DFT results

According to r2SCAN, Gd8GaAl7O24 (space group P-1) has a formation energy of -3.50 eV/atom. According to HSE06, SrSn₃Se₄ (space group Pm-3m) has a calculated band gap of 0.00 eV. At the r2SCAN+D4 level, Sb₃AsS₆ (space group Pmc2₁) shows a magnetic moment of 0.00 μB/atom. At the r2SCAN level, CdSb₂O₆ (space group P-31m) shows a D_calc of 6.47 g/cm³, an energy relative to competing phases of -49 meV atom⁻¹ and an energy of cohesion of 4.09 eV/atom. At the r2SCAN+rVV10 level, a (0 1 0)-oriented surface of ZnAlAsS (space group Pmn2₁) shows an E_surf of 0.59 J m-2. At the r2SCAN level, a (1 0 0)-oriented surface of LaZr₅N₄ (space group C2/m) shows an E_surf of 1.15 J m-2. According to HSEsol, Rb₂KRhCl₆ (space group P-3m1) has a calculated smallest direct band-gap energy E_g,dir of 3.62 eV, a D_calc of 2.71 g/cm³ and an energy relative to competing phases of 4 meV atom⁻¹. According to r2SCAN, a (2 1 0)-oriented surface of A15 Ti₃Ir has an electron work function of 4.01 eV. At the r2SCAN level, Sr₂Au₃Zn₅ (space group Ibam) shows an incompressibility of 66 GPa. At the r2SCAN level, the (010) surface of Nb4As3 (space group Cmcm) shows an electron work function of 4.21 eV. At the r2SCAN+rVV10 level, Ca₂Ge₃O₈ (space group C2/m) shows a D_calc of 4.72 g/cm³, an energy relative to competing phases of 22 meV atom⁻¹ and an energy of cohesion of 5.46 eV/atom. At the r2SCAN+rVV10, against HSE06's band edges level, a substitutional Cr impurity at the Mg site (Cr_Mg) in Mg₃Se₂S (space group Cc) shows a deepest-level depth for Cr of 1.45 eV, a donor energy level below the bottom of the conduction band of 2.40 eV and an E_A − E_V of 2.96 eV. According to r2SCAN+rVV10, against HSE06's band edges, interstitial F (Fᵢ) in BaSn₂S₃ (space group P2₁/m) has a donor energy level below the bottom of the conduction band of 1.19 eV, an E_A − E_V of 0.66 eV and a trap depth of the deepest defect level, relative to the nearest band edge of 0.66 eV. According to r2SCAN, GaNb₃O₉ (space group Pmc2₁) has a total (electronic + ionic) dielectric constant of 34.2. According to r2SCAN, a (0 0 1)-oriented surface of Pt₂Al (space group Pnma) has an E_surf of 1.79 J m-2. According to HSE06, Pb3O2Br2 (space group Pnma) has a calculated smallest direct band-gap energy E_g,dir of 3.35 eV and a calculated band-gap energy (incl. SOC) of 3.06 eV.